{"compound": "Ru", "space_group": "P6₃/mmc", "system": "ordered substitutional alloy with Y occupying 1/16 of the Ru sites, cell formula Ru₁₅Y, SG P6̄m2, charge 0, tensile axis [0001], other σ_ij = 0", "method": "DFT-r2SCAN", "remark": "run without spin, though a magnetic state lies lower at the highest stress", "strain energy (at 1% tensile strain) [meV/atom]": 1.9, "strain energy (at 2.5% tensile strain) [meV/atom]": 11.2, "strain energy (at 5% tensile strain) [meV/atom]": 42.2, "strain energy (at 7.5% tensile strain) [meV/atom]": 87.9, "strain energy (at 10% tensile strain) [meV/atom]": 142.2, "strain energy (at 12.5% tensile strain) [meV/atom]": 199.6}
{"compound": "O₂Si", "space_group": "P4₁2₁2", "system": "low-cristobalite structure, pulled along [110], all other stress components zero", "method": "DFT-r2SCAN", "remark": "past the first instability in r2SCAN", "strain energy (at 7.5% tensile strain) [meV/atom]": 15.0, "strain energy (at 10% tensile strain) [meV/atom]": 27.2, "strain energy (at 12.5% tensile strain) [meV/atom]": 43.2, "strain energy (at 13.1% tensile strain) [meV/atom]": 47.9, "strain energy (at 13.8% tensile strain) [meV/atom]": 52.7, "strain energy (at 14.4% tensile strain) [meV/atom]": 57.9}
{"compound": "CSi", "space_group": "P6₃mc", "system": "6H, relaxed (pure) shear in the (101̄0)[1̄21̄0] system", "method": "DFT-r2SCAN", "strain energy (at 1.4% shear strain) [meV/atom]": 1.3, "strain energy (at 3.5% shear strain) [meV/atom]": 8.2, "strain energy (at 7% shear strain) [meV/atom]": 32.4, "strain energy (at 10.5% shear strain) [meV/atom]": 71.7, "strain energy (at 14% shear strain) [meV/atom]": 124.8, "strain energy (at 17.5% shear strain) [meV/atom]": 190.0}
{"compound": "AlP (aluminum phosphide)", "space_group": "F4̄3m", "system": "tensile axis ∥ [100], all other σ_ij = 0", "method": "DFT-r2SCAN", "strain energy (at 30% tensile strain) [meV/atom]": 601.3}